DFT results

r²SCAN gives Sn$_5$TaO$_8$ (P-4b2) a calculated density of 6.21 g/cm3, a cohesive energy per atom of 5.11 eV per atom and a density of states at the Fermi level of 0.09 per eV per atom.
r²SCAN+U predicts that TiWO$_5$ (Pnma) has a calculated density of 4.40 g/cm3 and a signed distance to the hull of all other phases (positive above) of 56 meV/atom.
r²SCAN+rVV10 gives KY(C$_2$O$_4$)$_2$·4H$_2$O (I4$_1$/a) a calculated density of 2.20 g/cm3, a signed distance to the hull of all other phases (positive above) of 35 meV/atom and a cohesive energy per atom of 4.95 eV per atom.
r²SCAN+rVV10 gives HgSn$_{11}$(C$_2$O$_4$)$_{12}$ (C2) a calculated density of 3.84 g/cm3, a signed distance to the hull of all other phases (positive above) of 178 meV/atom and a cohesive energy per atom of 5.50 eV per atom.
Measurements on La (P63/mmc) find a cohesive energy of 103 kcal/mol. Measurements on La (hcp, P63/mmc) find a density of 6.17 g/cm³. r²SCAN+rVV10 gives La (lanthanum metal) (P4$_1$32) a calculated density of 6.35 g/cm3, a signed distance to the hull of all other phases (positive above) of 93 meV/atom, a cohesive energy per atom of 4.15 eV per atom and a density of states at the Fermi level of 1.10 per eV per atom.
r²SCAN predicts that Cu$_3$Ga$_2$IrO$_6$ (C2/m) has a calculated density of 7.55 g/cm3, a signed distance to the hull of all other phases (positive above) of 54 meV/atom and a cohesive energy per atom of 4.66 eV per atom.
r²SCAN+rVV10 gives Sn$_3$(BO$_3$)$_4$ (R-3) a calculated density of 4.89 g/cm3, a signed distance to the hull of all other phases (positive above) of 161 meV/atom and a cohesive energy per atom of 5.80 eV per atom.
r²SCAN predicts that TmSbO$_4$ (P-1) has a calculated density of 8.07 g/cm3 and a signed distance to the hull of all other phases (positive above) of -93 meV/atom.
r²SCAN gives Ba$_5$NiCu$_4$ (Cmcm) a calculated density of 4.79 g/cm3, a signed distance to the hull of all other phases (positive above) of 66 meV/atom, a cohesive energy per atom of 3.01 eV per atom and a density of states at the Fermi level of 0.77 per eV per atom.
r²SCAN predicts that Co$_3$Pt (Pmma) has a calculated density of 12.65 g/cm3, a signed distance to the hull of all other phases (positive above) of 64 meV/atom, a cohesive energy per atom of 5.02 eV per atom and a density of states at the Fermi level of 0.70 per eV per atom.
Measurements on NdAlO3 (R-3c) find a density of 6.89 g/cm³ (perovskite, from unit-cell volume). r²SCAN+U predicts that NdAlO$_3$ (neodymium aluminum oxide) (R-3c) has a calculated density of 6.86 g/cm3 and a signed distance to the hull of all other phases (positive above) of -74 meV/atom.
r²SCAN+rVV10 gives ZnAl2GeAs4 (I-42m) a calculated density of 4.53 g/cm3, a signed distance to the hull of all other phases (positive above) of 9 meV/atom and a cohesive energy per atom of 3.59 eV per atom.
r²SCAN gives Na$_4$Mg$_3$CdH$_{12}$ (P-1) a calculated density of 2.14 g/cm3, a signed distance to the hull of all other phases (positive above) of 31 meV/atom and a cohesive energy per atom of 2.15 eV per atom.
r²SCAN gives Ti$_5$N$_6$ (C2/m) a calculated density of 4.86 g/cm3, a signed distance to the hull of all other phases (positive above) of 16 meV/atom, a cohesive energy per atom of 6.53 eV per atom and a density of states at the Fermi level of 0.29 per eV per atom.
r²SCAN predicts that Sc$_3$GaO$_6$ (R-3) has a calculated density of 4.39 g/cm3, a signed distance to the hull of all other phases (positive above) of 11 meV/atom and a cohesive energy per atom of 6.60 eV per atom.
r²SCAN gives LiLu$_2$BiO$_6$ (P2$_1$/c) a calculated density of 8.78 g/cm3, a signed distance to the hull of all other phases (positive above) of 39 meV/atom and a cohesive energy per atom of 5.52 eV per atom.
r²SCAN predicts that MnP-type ZrTe (Pnma) has a calculated density of 7.33 g/cm3, a signed distance to the hull of all other phases (positive above) of 25 meV/atom, a cohesive energy per atom of 4.99 eV per atom and a density of states at the Fermi level of 0.37 per eV per atom.
GGA-PBEsol gives BaSrMg$_2$Ta$_2$N$_6$ (Pmmn) a calculated density of 6.97 g/cm3 and a signed distance to the hull of all other phases (positive above) of 34 meV/atom.
r²SCAN gives Y2O2Te (P-3m1) a calculated density of 5.89 g/cm3, a signed distance to the hull of all other phases (positive above) of 88 meV/atom and a cohesive energy per atom of 6.41 eV per atom.
r²SCAN predicts that InGa$_6$TcSi$_8$O$_{28}$ (P1) has a calculated density of 4.38 g/cm3 and a cohesive energy per atom of 5.72 eV per atom.
r²SCAN predicts that Sr$_{16}$Sn$_7$PoO$_{32}$ (P2/m) has a calculated density of 5.77 g/cm3, a signed distance to the hull of all other phases (positive above) of 14 meV/atom and a cohesive energy per atom of 5.16 eV per atom.
r²SCAN predicts that Ti7TaC8 (Fm-3m) has a calculated density of 6.19 g/cm3, a signed distance to the hull of all other phases (positive above) of -2 meV/atom, a cohesive energy per atom of 7.32 eV per atom and a density of states at the Fermi level of 0.17 per eV per atom.
r²SCAN predicts that Ta3TcS6 (P6322) has a calculated density of 7.99 g/cm3, a signed distance to the hull of all other phases (positive above) of -12 meV/atom, a cohesive energy per atom of 5.95 eV per atom and a density of states at the Fermi level of 0.05 per eV per atom.
r²SCAN+U+rVV10 predicts that PbMn$_4$O$_9$ (C2/m) has a calculated density of 5.13 g/cm3 and a signed distance to the hull of all other phases (positive above) of 45 meV/atom.